DFT results

Q: What does PBEsol+D3(BJ)-ATM give for a neutral bromine-on-antimony antisite in Ca$_{3}$SbBr$_{3}$ in No. 221 (28-atom cell)?
A: The net μ$_{spin}$ per cell is 0.001 μ_B and the largest atomic spin magnetic moment is 0.000 μ_B.

Q: What does rVV10 give for a tungsten dopant on a gallium site in β-GaSe (1 in 16) (remark: doubtful: the moment doesn't fit the electron count, so bands are partly filled on this k-mesh)?
A: The net μ$_{spin}$ per cell is 0.722 μ_B and the largest atomic spin magnetic moment is 0.428 μ_B.

Q: What does DFT (PBEsol) give for a neutral In vacancy (site 1 of 2) in ScIn3Al4N8 in C2 (32-atom cell) (remark: doubtful: the cell, or its vacuum, may be too small for this result)?
A: The net μ$_{spin}$ per cell is 1 μ_B and the largest atomic spin magnetic moment is 0.455 μ_B.

Task: estimate the vdW-DF result for a neutral Zn vacancy in LiZn2AlO4 in I-42m (40-atom cell).
Answer: net μ$_{spin}$ per cell 2 μ_B and largest atomic spin magnetic moment 0.350 μ_B

Task: estimate the TM result for a sodium dopant on a magnesium site in MnMg$_{6}$O$_{8}$ in No. 225 (16.7% Na).
Answer: net μ$_{spin}$ per cell 2 μ_B and largest atomic spin magnetic moment 2.075 μ_B

Task: estimate the RS-DDH result for a neutral selenium-on-sodium antisite (site 2 of 2) in BeNa$_{2}$GeSe$_{4}$ in No. 82 (32-atom cell) (remark: doubtful).
Answer: net μ$_{spin}$ per cell 1 μ_B and largest atomic spin magnetic moment 0.381 μ_B

Task: estimate the HSE06 hybrid DFT result for a neutral gallium vacancy defect in orthorhombic Ga$_{2}$Se$_{3}$ (45-atom cell) (remark: doubtful).
Answer: net μ$_{spin}$ per cell 1 μ_B

Task: estimate the PBEsol+SOC result for an indium dopant on a vanadium site in V$_{2}$UO$_{6}$ in No. 162 (1 in 6).
Answer: net μ$_{spin}$ per cell 9.346 μ_B, largest atomic spin magnetic moment 1.288 μ_B and maximum on-site orbital magnetic moment (absolute value) 1.162 μ_B

Task: estimate the DFT (PBEsol) result for a neutral Sn vacancy (site 1 of 4) in ZrMn6GaSn5 in P-6m2 (39-atom cell) (remark: doubtful).
Answer: net μ$_{spin}$ per cell 38.49 μ_B

Task: estimate the DFT (PBEsol) result for an antimony dopant on a tin site in SnCoNa$_{2}$O$_{4}$ in No. 10 (1 in 4).
Answer: net μ$_{spin}$ per cell 11.06 μ_B and largest atomic spin magnetic moment 2.419 μ_B

Task: estimate the r2SCAN+D3(BJ) result for a neutral cesium vacancy defect (14-fold site) in PtCs$_{2}$P$_{2}$ in No. 63 (30-atom cell) (remark: doubtful: the moment doesn't fit the electron count, so bands are partly filled on this k-mesh).
Answer: net μ$_{spin}$ per cell 0.500 μ_B and largest atomic spin magnetic moment 0.082 μ_B

Q: What does DFT (PBEsol) give for a molybdenum dopant on an aluminum site in delafossite AlAgO$_{2}$ in No. 166 (1 in 7)?
A: The net μ$_{spin}$ per cell is 2.969 μ_B.